DFT results

PBEsol on HSE06 geometries run on 4H-SiC [P63mc], O on C's site next to interstitial O, 4H polytype, charge +1, spin 1/2, on the hexagonal site of C, about Cs symmetry, nucleus: O with 3 Si at 1.75 to 1.80 Å, part of the defect, 2.75 Å from the atom with the most spin (remark: this charge is never the stable one) finished: isotropic part of the ¹⁷O hyperfine tensor = -118 MHz, ¹⁷O anisotropic hfi parameter (A∥ − a)/2 = -5.79 MHz, ¹⁷O quadrupole coupling constant = 6.37 MHz, spin density integrated over the atom's Voronoi cell = 0.080 electrons
r²SCAN on HSE06 geometries run on monoclinic hafnia, N–Si defect pair (NO–SiHf), charge +2, spin 1/2, on the O site with 3 Hf at a mean 2.08 Å, about C1 symmetry, nucleus: O with 1 N at 1.36 Å and 2 Hf at 2.07 to 2.18 Å, 1.36 Å from the atom with the most spin (remark: in a test radical the isotropic part was over 25% off the all-electron value) finished: isotropic part of the ¹⁷O hyperfine tensor = -29.5 MHz, ¹⁷O anisotropic hfi parameter (A∥ − a)/2 = -30.1 MHz
HSE06 hybrid DFT run on alpha-quartz SiO2 [P3221], interstitial Si, charge +3, spin 1/2, about C1 symmetry, nucleus: O with 2 Si at 1.62 to 1.65 Å, 2.53 Å from the atom with the most spin (remark: this charge is never the stable one) finished: isotropic part of the ¹⁷O hyperfine tensor = -103 MHz, ¹⁷O anisotropic hfi parameter (A∥ − a)/2 = -13.0 MHz, ¹⁷O quadrupole coupling constant = -4.41 MHz, EFG asymmetry parameter η = 0.70, spin density integrated over the atom's Voronoi cell = 0.099 electrons, s-orbital spin population in the atom's PAW sphere = 0.012 electrons
PBEsol on HSE06 geometries run on α-aluminum oxide, N–vacancy defect pair (NO–VO), charge +2, spin 1/2, about C1 symmetry, nucleus: O with 4 Al at 1.87 to 1.96 Å, 2.57 Å from the atom with the most spin finished: isotropic part of the ¹⁷O hyperfine tensor = -6.49 MHz, ¹⁷O anisotropic hfi parameter (A∥ − a)/2 = -7.12 MHz, ¹⁷O quadrupole coupling constant = 2.19 MHz, spin density integrated over the atom's Voronoi cell = 0.041 electrons
r²SCAN on HSE06 geometries run on IGZO [P2/m], Li–vacancy defect pair (LiZn–VO), Ga and Zn ordered in rows, charge 0, spin 1/2, on the O site with 3 In and 1 Zn at a mean 2.12 Å, about Cs symmetry, nucleus: O with 1 Zn at 2.03 Å and 3 In at 2.13 to 2.19 Å, 3.94 Å from the atom with the most spin (remark: this charge is never the stable one; in a test radical the isotropic part was over 25% off the all-electron value) finished: isotropic part of the ¹⁷O hyperfine tensor = -76.2 MHz, ¹⁷O anisotropic hfi parameter (A∥ − a)/2 = -10.9 MHz
DD-PBE0 on HSE06 geometries run on monoclinic zirconium dioxide [P21/c], vacancy–H defect pair (V_{O}–H_{i}), charge -2, spin 1/2, on the O site with 4 Zr at a mean 2.21 Å, about C1 symmetry, nucleus: O with 4 Zr at 2.13 to 2.29 Å, 2.29 Å from the atom with the most spin finished: isotropic part of the ¹⁷O hyperfine tensor = -3.52 MHz, ¹⁷O anisotropic hfi parameter (A∥ − a)/2 = -2.99 MHz, ¹⁷O quadrupole coupling constant = -0.54 MHz, spin density integrated over the atom's Voronoi cell = 0.040 electrons
DD-PBE0 on HSE06 geometries run on β-gallium(III) oxide [C2/m], C–C defect pair (CO–CO), charge -1, spin 1/2, on the O site with 3 Ga at a mean 1.87 Å and the O site with 3 Ga at a mean 1.87 Å, about C2h symmetry, nucleus: O with 3 Ga at 1.83 to 1.95 Å, 3.13 Å from the atom with the most spin, mean of 4 alike finished: isotropic part of the ¹⁷O hyperfine tensor = -12.8 MHz, ¹⁷O anisotropic hfi parameter (A∥ − a)/2 = -3.18 MHz, ¹⁷O quadrupole coupling constant = 6.67 MHz, spin density integrated over the atom's Voronoi cell = 0.019 electrons
HSE06 hybrid DFT run on A-lanthana, O-site vacancy (VO), charge +1, spin 1/2, on the O site with 6 La at a mean 2.73 Å, about D3d symmetry, nucleus: O with 4 La at 2.36 to 2.48 Å, 2.36 Å from the atom with the most spin, mean of 6 alike finished: isotropic part of the ¹⁷O hyperfine tensor = -2.50 MHz, ¹⁷O anisotropic hfi parameter (A∥ − a)/2 = -0.94 MHz, ¹⁷O quadrupole coupling constant = -0.81 MHz, EFG asymmetry parameter η = 0.31, spin density integrated over the atom's Voronoi cell = 0.035 electrons, p contribution to the site's PAW-sphere spin magnetisation = 0.003 electrons
r²SCAN on HSE06 geometries run on rutile TiO2 [P42/mnm], Ga on Ti's site, charge 0, spin 1/2, about C1 symmetry, nucleus: O with 1 Ga at 2.04 Å and 2 Ti at 2.14 Å, with the most spin (remark: in a test radical the isotropic part was over 25% off the all-electron value) finished: isotropic part of the ¹⁷O hyperfine tensor = -96.7 MHz, ¹⁷O anisotropic hfi parameter (A∥ − a)/2 = -118 MHz
DD-PBE0 on HSE06 geometries run on antiferrodistortive STO, Al-on-Ti substitution (AlTi), charge +1, spin 1, about C1 symmetry, nucleus: O with 1 Al at 1.94 Å, 1 Ti at 2.15 Å and 3 Sr at 2.75 to 2.82 Å, with the most spin, mean of 2 alike (remark: some of the distortion may be the host's own) finished: isotropic part of the ¹⁷O hyperfine tensor = -15.6 MHz, ¹⁷O anisotropic hfi parameter (A∥ − a)/2 = -49.6 MHz, ¹⁷O quadrupole coupling constant = -11.6 MHz, spin density integrated over the atom's Voronoi cell = 0.654 electrons
DD-PBE0 on HSE06 geometries run on B4 zinc oxide, vacancy–vacancy defect pair (VO–VZn), charge +2, spin 1, about Cs symmetry, nucleus: O with 3 Zn at 2.00 to 2.01 Å, with the most spin, mean of 2 alike finished: isotropic part of the ¹⁷O hyperfine tensor = -25.3 MHz, ¹⁷O anisotropic hfi parameter (A∥ − a)/2 = -61.1 MHz, ¹⁷O quadrupole coupling constant = -12.9 MHz, spin density integrated over the atom's Voronoi cell = 0.833 electrons
DD-PBE0 on HSE06 geometries run on bixbyite In2O3 [Ia-3], Ge on In's site next to N on O's site, charge +1, spin 1/2, on the In site with 6 O at a mean 2.18 Å, about C1 symmetry, nucleus: O with 4 In at 2.14 to 2.23 Å, 2.85 Å from the atom with the most spin (remark: this charge is never the stable one) finished: isotropic part of the ¹⁷O hyperfine tensor = -10.1 MHz, ¹⁷O anisotropic hfi parameter (A∥ − a)/2 = -6.81 MHz, ¹⁷O quadrupole coupling constant = 1.13 MHz, spin density integrated over the atom's Voronoi cell = 0.037 electrons